[vdW-DF-cx] RuGa₃ in P4₂/mnm: hole effective mass (harmonic mean over directions) = 0.281 mₑ
[GGA-PBEsol] PbZnS₂ in Cm, ε_biax = +0.75% in the (010) plane: a = 12.97 Å, unit cell dimension b = 3.733 Å, c-axis lattice parameter = 4.033 Å, ρ = 5.740 g/cc, average nearest-neighbor distance = 2.407 Å, shortest bond length from Zn to its first coordination sphere = 2.238 Å
[GGA-PBEsol] Bi₂Sb in C2/m, +1% axial strain in the [001] direction: atomic volume = 33.0 Å³ per atom
[GGA-PBE] Sr₂HfSnO₆ in P4/mmm: E_form = -2.74 eV/atom
[RPBE] Ni2PClBr2, sheet, +3% uniaxial strain in its plane, at right angles to a shortest lattice vector, other dimensions held: electronic density of states near the Fermi level (within about 0.2 eV) = 0.425 states/eV per atom, spin polarisation of the electronic states near the Fermi level = 9.06 %, max. atomic spin moment m_s = 0.876 μB, uniaxial stress as force per unit width (positive for tension) = 1.184 N/m
[GGA-PBE] In₅GaSb₆ in Pm: atomic volume = 35.3 Å³ per atom
[PET-OMat-S (machine-learned potential)] spinel nickel cobalt sulphide, -3.6% (110) biaxial strain, out-of-plane dimension fixed: strain energy = 38.45 meV/atom, mean in-plane normal stress in the tension-positive convention = -12.84 GPa
[PET-OMAD-S (machine-learned potential)] NbSiC₂ in Pm: E_form = 0.06 eV/atom